Calculated properties

HSE run on intermetallic Ta3Mo2 (I4/mmm, #139), (110) face, 6.8 Å thick layer finished: mean density of states in a window of roughly ±0.2 eV centred on E_F = 0.702 states/eV per atom
GGA-PBEsol run on intermetallic RhAl3 (P63/mmc, #194), (11-20) face, 4.3 Å thick layer (remark: doubtful) finished: mean density of states in a window of roughly ±0.2 eV centred on E_F = 0.370 states/eV per atom
rev-vdW-DF2 run on TiSe2 (titanium diselenide) (P63/mmc, #194), 2D form, 3 ML finished: mean density of states in a window of roughly ±0.2 eV centred on E_F = 0.396 states/eV per atom
r²SCAN run on intermetallic Au3Ag (I4/mmm, #139), (100) face, 6.1 Å thick layer finished: mean density of states in a window of roughly ±0.2 eV centred on E_F = 0.240 states/eV per atom
HSE run on intermetallic La5AgIn4 (P4/mmm, #123), (110) face, 5.2 Å thick layer finished: mean density of states in a window of roughly ±0.2 eV centred on E_F = 0.777 states/eV per atom
GGA-PBEsol run on intermetallic W4Ni9 (R-3m, #166), (10-11) face, 3.9 Å thick layer finished: mean density of states in a window of roughly ±0.2 eV centred on E_F = 1.368 states/eV per atom
r²SCAN run on zirconium molybdenum germanide (ZrMoGe) (Pnma, #62), (001) face, 12.4 Å thick layer finished: mean density of states in a window of roughly ±0.2 eV centred on E_F = 0.577 states/eV per atom
GGA-PBEsol run on intermetallic Zr3CoBi (P21/m, #11) finished: mean density of states in a window of roughly ±0.2 eV centred on E_F = 0.837 states/eV per atom, modulus of rigidity (Hill average) = 44.87 GPa, Hill-averaged Young's modulus = 118.2 GPa, VRH Poisson's ratio = 0.317, longitudinal sound velocity v_l (polycrystalline) = 4.380 km/s, v_t (polycrystal) = 2.267 km/s
WC run on Ta6Mo (I4/mmm), (001) surface, 11.5 Å film finished: mean density of states in a window of roughly ±0.2 eV centred on E_F = 1.002 states/eV per atom
GGA-PBEsol run on intermetallic MgCu5 (C2/m, #12) finished: mean density of states in a window of roughly ±0.2 eV centred on E_F = 0.316 states/eV per atom, modulus of rigidity (Hill average) = 43.82 GPa, Hill-averaged Young's modulus = 118.0 GPa, VRH Poisson's ratio = 0.346, longitudinal sound velocity v_l (polycrystalline) = 4.917 km/s, v_t (polycrystal) = 2.383 km/s
HSEsol run on intermetallic MnPt2Cu6 (C2/m, #12), (001) face, 11.1 Å thick layer (remark: not the ground state) finished: mean density of states in a window of roughly ±0.2 eV centred on E_F = 0.220 states/eV per atom, spin polarisation of the electronic states near the Fermi level = -3.79 %, maximum local spin moment = 4.247 Bohr magnetons
GGA-PBEsol run on zirconium niobium nitride (Zr3Nb2N5) (C2/m, #12), (100) face, 18.4 Å thick layer finished: mean density of states in a window of roughly ±0.2 eV centred on E_F = 0.363 states/eV per atom